Simulation summary

Crystal & Space group & Theory & Result \\
\hline
Mg$_{3}$Pt$_{2}$Zn$_{2}$ & C2/m & r²SCAN & average Bader volume of Mg 5.8 Å^3; average Bader volume of Pt 30.5 Å^3; average Bader volume of Zn 15.6 Å^3 \\
Al$_{2}$CuTi & P4/mmm & r²SCAN & average Bader volume of Ti 11.3 Å^3; average Bader volume of Cu 17.7 Å^3; average Bader volume of Al 14.4 Å^3 \\
AuBe & P213 & r²SCAN & average Bader volume of Au 23.2 Å^3; average Bader volume of Be 2.5 Å^3 \\
CoO$_{3}$Sm & Pnma & r²SCAN+U & average Bader volume of Sm 14.0 Å^3; average Bader volume of Co 7.1 Å^3; average Bader volume of O 10.6 Å^3 \\
Ge$_{3}$La$_{6}$Se$_{14}$ & P3 & r²SCAN+rVV10 & average Bader volume of La 21.7 Å^3; average Bader volume of Ge 15.7 Å^3; average Bader volume of Se 31.2 Å^3 \\
RbAuBr2Cl & I4/mmm & r²SCAN+rVV10 & average Bader volume of Rb 31.1 Å^3; average Bader volume of Au 20.4 Å^3; average Bader volume of Br 35.5 Å^3; average Bader volume of Cl 32.0 Å^3 \\
Ag$_{2}$AlLa$_{8}$ & C2/m & r²SCAN & average Bader volume of La 31.3 Å^3; average Bader volume of Ag 32.3 Å^3; average Bader volume of Al 38.5 Å^3 \\
C$_{11}$H$_{17}$ClPd & P-1 & r²SCAN+rVV10 & average Bader volume of Pd 19.0 Å^3; average Bader volume of C 8.3 Å^3; average Bader volume of H 6.5 Å^3; average Bader volume of Cl 27.9 Å^3 \\
NbNi$_{2}$Ti & P4/mmm & r²SCAN & average Bader volume of Ti 9.2 Å^3; average Bader volume of Nb 15.4 Å^3; average Bader volume of Ni 15.2 Å^3 \\
Ag$_{4}$Ba$_{2}$Bi$_{3}$Ge & P-4m2 & r²SCAN+rVV10 & average Bader volume of Ba 28.4 Å^3; average Bader volume of Ag 23.4 Å^3; average Bader volume of Ge 25.7 Å^3; average Bader volume of Bi 32.4 Å^3 \\
GePRh$_{2}$ & P2$_{1}$/c & r²SCAN & average Bader volume of Rh 15.2 Å^3; average Bader volume of Ge 13.9 Å^3; average Bader volume of P 13.4 Å^3 \\
Au$_{3}$FrS$_{2}$ & P-3m1 & r²SCAN+rVV10 & average Bader volume of Fr 40.2 Å^3; average Bader volume of Au 27.7 Å^3; average Bader volume of S 23.9 Å^3 \\